- VWO5 in P4/n: PBEsol energy of formation -2.22 eV/atom
- TaIrRh in P63/mmc, (10-10) surface, 7.6 Å film: vdW-DF2 work function 3.92 eV
- CaNi2Ga in P63/mmc, hexagonal, (10-10) surface, 10.6 Å thick layer: PBEsol (remark: doubtful) density of states within about 0.2 eV of the Fermi level 0.787 states/eV per atom
- Fe5B2Ga in I4/mcm, tetragonal: r2SCAN volume 10.3 Å³/atom
- RhPt2Zn4 in I4/mmm, tetragonal: r2SCAN+SOC (remark: doubtful: it includes the strain energy of another functional's geometry) energy of formation -0.49 eV/atom
- K2MnI5 in I4mm, tetragonal: HISS net moment 0.50 μB/atom
- ZrNi4Ga in F-43m: PBEsol density of states within about 0.4 eV of the Fermi level 0.820 states/eV per atom
- MoSi7C8 in P3m1: BEEF-vdW density of states within about 0.4 eV of the Fermi level 0.128 states/eV per atom
- Ti2PtPd in Cmmm, orthorhombic: r2SCAN lattice constant a 5.639 Å, lattice constant b 7.690 Å, lattice constant c 2.819 Å
- ZrCoSi in P4/nmm, tetragonal: HSE06 density of states within about 0.2 eV of the Fermi level 0.547 states/eV per atom
- LaPd5P in P4/mmm, Se substituting for P, 1 in 4: r2SCAN substitution energy 1.01 eV
- Al4GaNP4 in Imm2, orthorhombic: PBEsol volume 18.1 Å³/atom